Computed values

monoclinic LiScBiNbO6 (space group Pm, no. 6) by DFT-PBEsol -> cell length a 4.216 angstrom, cell length b 3.925 angstrom, lattice parameter c 8.041 angstrom, ρ 5.615 g/cm3, avg. NN distance rNN 1.970 angstrom, angle β between the conventional lattice vectors a and c 91.50 °
orthorhombic SrCaZrVO6 (space group Pmmm, no. 47) by CHGNet 0.3.0 (machine-learned potential) -> V/N 13 A^3/atom